Simulation summary

PtGa in Pnma, (012) surface
functional: r²SCAN
surface energy: 1.28 J/m²

HfNiGe in F-43m, (110) surface, spin-paired calculation
functional: r²SCAN+rVV10
surface energy: 2.64 J/m²

TiPdPb in Pnma, (101) surface
functional: GGA-PBEsol
surface energy: 1.39 J/m²

BeGaBO4 in I-4, (100) surface
functional: r²SCAN
surface energy: 0.85 J/m²

MgGa6Al5Nb3O24 in Cm, (40-3) surface
functional: r²SCAN
remark: may be polar
surface energy: 1.15 J/m²

Rb2Hf3O6(O2) in P-1, (001) surface
functional: r²SCAN
remark: may be polar
surface energy: 0.67 J/m²

chalcopyrite ZnGeN2, (102) surface
functional: r²SCAN
surface energy: 2.03 J/m²

NaBiSe2 in Fd-3m, (100) surface
functional: r²SCAN+rVV10
surface energy: 0.38 J/m²

Se9S in P3121, (10-11) surface
functional: r²SCAN+rVV10
remark: may be polar
surface energy: 0.24 J/m²

YRhSi2 in Cmcm, (111) surface
functional: r²SCAN+rVV10
surface energy: 1.66 J/m²

Mg2Cu2SnGe in P-4m2, (112) surface
functional: r²SCAN+rVV10
surface energy: 1.16 J/m²

Mn3Co4Ge in I4/mmm, (001) surface
functional: r²SCAN
surface energy: 2.00 J/m²

Cs5SiBiAs2 in Pnma, (001) surface
functional: r²SCAN
surface energy: 0.18 J/m²

MoPt2 in Immm, (010) surface
functional: r²SCAN
surface energy: 2.50 J/m²

MnCoB2 in Pmc21, (112) surface
functional: r²SCAN
surface energy: 2.18 J/m²

La13Bi11O24Se12 in Amm2, (111) surface
functional: r²SCAN
surface energy: 0.75 J/m²